We ran harmonic transition-state theory on RPBE//rev-vdW-DF2 on the reaction Mo((CH3)3CN)2(N(CH3)2)2* → Mo((CH3)3CN)2(CH3NCH2)(N(CH3)2)* + H* on Mo(110) precovered with 3.4 C2H5 per nm² (periodic surface cell of 1.75 square nanometres) (remark: the layer rearranges into a higher form than its reference, and a lower one may exist; may be too fast, as any rise to the separated fragments isn't counted; the reactant is unbound in this method, so this means little) and found that its log₁₀ of the forward rate constant kf (s⁻¹) at 200 °C is 8.3, its log₁₀ of the forward rate constant kf (s⁻¹) at 300 °C is 9.2 and its log₁₀ of the forward rate constant kf (s⁻¹) at 400 °C is 9.8.